DFT results

Crystal, Space group, System, experiment, Functional, Remark, Formation energy [eV atom⁻¹]
Cd₄Zr₃ScBi₄, I4̄2m, -, -, r2SCAN meta-GGA, -, -0.33
ScBiS₃, P2₁/m, -, -, BEEF-vdW, doubtful: it includes the strain energy of another functional's geometry, -1.18
Bi2OSF2, Pmc21, -, -, DFT-LDA, doubtful: it includes the strain energy of another functional's geometry, -1.56
W₂Co₃, Fdd2, -, -, DFT (PBEsol), -, 0.04
Zr₄TaN₄, I4/m, -, -, r2SCAN meta-GGA, -, -1.67
tolovkite (IrSbS), P2₁3, -, -, rSCAN, doubtful: it includes the strain energy of another functional's geometry, -0.59
MgNi₅AsP, C2/c, -, -, DFT (PBEsol), -, -0.41
Fe₅As, Cmmm, -, -, DFT-LDA, doubtful: it includes the strain energy of another functional's geometry, 0.01
ordered Ba₀.₅Ca₀.₅AuAs, P3̄m1, -, -, MACE-MPA-0 (machine-learned potential), -, -0.90
Ti4Mo2CoNi, I4/mmm, -, -, DFT-LDA, doubtful: it includes the strain energy of another functional's geometry, -0.28
Sr₆Se₂TeS₃, Cm, -, -, r2SCAN+SOC, doubtful: it includes the strain energy of another functional's geometry, -2.35
Ti₄NbRu₅, P4/mmm, -, -, BLYP, doubtful: it includes the strain energy of another functional's geometry, -0.65
Lu₃In₅, Cmmm, -, -, r2SCAN+SOC, doubtful: it includes the strain energy of another functional's geometry, -0.47
ZrIr₂Ni, P4/mmm, -, -, HSE06 hybrid DFT, -, -0.70
cadmium silicon phosphide, I4̄2d, -, formation enthalpy = -108.8 kJ/mol, WC, doubtful: it includes the strain energy of another functional's geometry, -0.20
Ti6C3N2, C2/m, -, -, DFT (PBEsol), -, -1.35
B2TeSeS2, P-1, -, -, r2SCAN meta-GGA, doubtful: it includes the strain energy of another functional's geometry, -0.21
VNiGa, P-6m2, -, -, MACE-MPA-0 (machine-learned potential), -, -0.24
Mg₃Y₂Au₄, P3̄m1, -, -, r2SCAN+SOC, doubtful: it includes the strain energy of another functional's geometry, -0.72
Zr₂NbSe₆, C2/m, "2D form, 1 monolayer", -, r2SCAN+SOC, doubtful: it includes the strain energy of another functional's geometry, -1.32
Sb₂OSTe, C2/m, -, -, SevenNet-0+D3(BJ) (machine-learned potential), -, -0.58
ordered Ca₂Mg₀.₅Cd₀.₅PAs, Cm, -, -, PET-MAD-S 1.6 (machine-learned potential), -, -1.18
Ta₂NbW₁₃, Amm2, -, -, DFT (PBEsol), -, -0.06
ordered CdSn₀.₅Ge₀.₅PAs, C2, -, -, r2SCAN meta-GGA, -, -0.17